Sn₄AsTe₃ (P4/mmm) by r²SCAN+rVV10 => nearest neighbours (Sn–As) 2.84 Å, nearest neighbours (Sn–Te) 3.08 Å
Ca₄InGe (calcium indium germanide) (C2/c) by r2SCAN => nearest neighbours (Ca–Ge) 2.99 Å, nearest neighbours (Ca–In) 3.28 Å
Cs₃TbTm₂Te₆ (cesium terbium thulium telluride) (C2/m) by r²SCAN+rVV10 => nearest neighbours (Tm–Te) 3.06 Å, nearest neighbours (Tb–Te) 3.10 Å, nearest neighbours (Cs–Te) 3.75 Å
K₂As₃ (potassium arsenide) (Fmmm) by r²SCAN+rVV10 => nearest neighbours (As–As) 2.39 Å, nearest neighbours (K–As) 3.45 Å
AcInPuO₆ (actinium indium plutonium oxide) (P3̄1c) by r2SCAN => nearest neighbours (Pu–O) 2.07 Å, nearest neighbours (In–O) 2.18 Å, nearest neighbours (Ac–O) 2.54 Å
BaMg₂P₂ (barium magnesium phosphide) (Fddd) by r²SCAN+rVV10 => nearest neighbours (Mg–P) 2.53 Å, nearest neighbours (Ba–P) 3.23 Å
Na₃Ce₂PuS₆ (sodium cerium plutonium sulfide) (C2/m) by r2SCAN => nearest neighbours (Pu–S) 2.82 Å, nearest neighbours (Ce–S) 2.86 Å, nearest neighbours (Na–S) 2.96 Å
Rb₅RuO₄F₂ (Amm2) by r2SCAN => nearest neighbours (Ru–O) 1.83 Å, nearest neighbours (Rb–F) 2.75 Å, nearest neighbours (Rb–O) 2.76 Å
KZn₂(HPO₄)(PO₄) (P1̄) by r2SCAN => nearest neighbours (H–O) 1.00 Å, nearest neighbours (P–O) 1.52 Å, nearest neighbours (Zn–O) 1.90 Å, nearest neighbours (K–O) 2.70 Å
ZrPd₆Si₄ (zirconium palladium silicide) (P6̄m2) by r2SCAN => nearest neighbours (Pd–Si) 2.36 Å, nearest neighbours (Zr–Si) 2.97 Å
La₂Mn₂Se₅ (lanthanum manganese selenide) (Ima2) by r²SCAN+rVV10 => nearest neighbours (Mn–Se) 2.49 Å, nearest neighbours (La–Se) 2.91 Å
In₇Bi₅ intermetallic (Cm) by r²SCAN+rVV10 => nearest neighbours (In–In) 3.00 Å, nearest neighbours (In–Bi) 3.05 Å, nearest neighbours (Bi–Bi) 3.15 Å
Ta2CrSi6 (C222) by r2SCAN => nearest neighbours (Si–Si) 2.49 Å, nearest neighbours (Cr–Si) 2.51 Å, nearest neighbours (Ta–Si) 2.57 Å
Ta2NiB2 (Immm) by r2SCAN => nearest neighbours (B–B) 1.85 Å, nearest neighbours (Ni–B) 2.15 Å, nearest neighbours (Ta–B) 2.39 Å
KGdP₂O₇ (C2) by r2SCAN => nearest neighbours (P–O) 1.51 Å, nearest neighbours (Gd–O) 2.25 Å, nearest neighbours (K–O) 2.55 Å
Nb₄Ru₅Ir₄ intermetallic (I4/m) by r2SCAN => nearest neighbours (Nb–Ru) 2.62 Å, nearest neighbours (Ru–Ir) 2.71 Å